1. Mo3Ge4Si2 in C222: PET-MAD-S 1.6 (machine-learned potential) formation energy -0.18 eV atom⁻¹
2. Lu2S in P63mc: HSE06 formation energy -1.33 eV atom⁻¹
3. PbHfO3 in R3c: r²SCAN formation energy -2.76 eV atom⁻¹
4. ordered Sr0.5Ca0.5Cu in Amm2: r²SCAN formation energy -0.06 eV atom⁻¹
5. AgCuGa2O4 in P-6m2: HSE06 formation energy -1.36 eV atom⁻¹
6. SnSb4Te7 in P-3m1: r2SCAN+rVV10 formation energy -0.16 eV atom⁻¹ [expt.: formation enthalpy -202.4 kJ/mol (298 K, EMF measurements)]
7. NaMgP in P-6m2: PBEsol formation energy -0.40 eV atom⁻¹
8. Ti3Pt3Ge2Pb in I-4m2: PBEsol formation energy -0.75 eV atom⁻¹
9. Ag2CdGeS4 in I-42m: r2SCAN+D3(BJ) (remark: doubtful: it includes the strain energy of another functional's geometry) formation energy -0.46 eV atom⁻¹
10. Hg4Mg3Se2Te5 in R3m: HSE06 formation energy -0.64 eV atom⁻¹
11. TaPd6In in P4/mmm: HSE06 (remark: doubtful: it includes the strain energy of another functional's geometry) formation energy -0.69 eV atom⁻¹
12. Hf3Sn in Pm-3n: optB88-vdW formation energy -0.20 eV atom⁻¹
13. ScPtAl in P-62m: PBEsol formation energy -1.12 eV atom⁻¹
14. Ba3Sr3O2S4 in Cm: r2SCAN+D3(BJ) formation energy -2.57 eV atom⁻¹
15. ordered Si0.5Ge0.375Sn0.125 in Cm: MACE-MPA-0 (machine-learned potential) formation energy 0.14 eV atom⁻¹
16. Zr6NiIn2 in P-62m: HSE06 formation energy -0.31 eV atom⁻¹
17. Mn2CdZnO4 in I-42m: r²SCAN (remark: not the ground state) formation energy -1.61 eV atom⁻¹
18. Rb3K3Hg3Te2Se in Imm2: r2SCAN+D4 (remark: doubtful: it includes the strain energy of another functional's geometry) formation energy -0.89 eV atom⁻¹
19. LaPbS2Cl in P21/m: HSE06 formation energy -1.71 eV atom⁻¹
20. Cu2GeTe3 in Imm2: MS-B86bl (remark: doubtful: it includes the strain energy of another functional's geometry) formation energy -0.08 eV atom⁻¹ [expt.: Cu2GeTe3 (phase not stated): formation enthalpy -92 kJ/mol, or -0.159 eV/atom (298 K, EMF)]
21. CsRb3Na2P2 in P3m1: SevenNet-l3i5 (machine-learned potential) formation energy -0.24 eV atom⁻¹
22. NbMoSSe3 in P3m1: rVV10 formation energy -0.76 eV atom⁻¹
23. ordered Hg0.5Zn0.5S in Cm: LDA formation energy -0.61 eV atom⁻¹
24. Ti2SSeTe2 in P3m1: r2SCAN+rVV10 formation energy -1.15 eV atom⁻¹